Calculated properties

[r2SCAN+rVV10//rev-vdW-DF2] the reaction CH3C(N)NCO* → CH3CN* + NCO* on Cu(111) (remark: the same calculation in rev-vdW-DF2 missed its lab check): forward barrier Ea,fwd, referenced to the adsorbed reactant = 0.52 eV
[rev-vdW-DF2] acetylacetonate-loss step Al(C5H7O2)I2* → AlI2* + C5H7O2* on Al3Sc(111) (mixed Al/Sc termination), acac: acetylacetonate (remark: this method missed its lab check): forward barrier Ea,fwd, referenced to the adsorbed reactant = 0.70 eV, TS energy vs. gas-phase reactant = -1.63 eV
[r2SCAN+rVV10//rev-vdW-DF2] loss of one Cl atom from adsorbed AlCl3I to the surface, forming AlCl2I* and Cl*, on Al-terminated Al3Ta(110) (remark: the same calculation in rev-vdW-DF2 missed its lab check): forward barrier Ea,fwd, referenced to the adsorbed reactant = 0.78 eV
[rev-vdW-DF2] bond cleavage in MoNI2* yielding MoNI* and I* on the Mo/N-terminated (001) facet of β-phase Mo2N (remark: this method missed its lab check; the saddle has no imaginary mode on a rigid slab): forward barrier Ea,fwd, referenced to the adsorbed reactant = 0.01 eV
[r2SCAN+rVV10//rev-vdW-DF2] surface dissociation step PH2* + * → PH* + H* on Al/Co-terminated CoAl(110) (remark: the same calculation in rev-vdW-DF2 missed its lab check; the slab's lower magnetic state isn't used): forward barrier Ea,fwd, referenced to the adsorbed reactant = 0.32 eV
[rev-vdW-DF2] the reaction SiClOH* → OH* + SiCl* on Si-terminated Mo3Si(110) (remark: this method missed its lab check): forward barrier Ea,fwd, referenced to the adsorbed reactant = 0.42 eV
[rev-vdW-DF2] the reaction CH2CHN* → CHCHN* + H* on Al/Ni-terminated NiAl(110) (remark: this method missed its lab check): forward barrier Ea,fwd, referenced to the adsorbed reactant = 0.76 eV
[r2SCAN+rVV10//rev-vdW-DF2] H-transfer step from adsorbed CH3C(O)CHC(CH2)O to the Ru(0001) surface, CH3C(O)CHC(CH2)O* → CH2C(O)CHC(CH2)O* + H* (remark: the same calculation in rev-vdW-DF2 missed its lab check): forward barrier Ea,fwd, referenced to the adsorbed reactant = 0.18 eV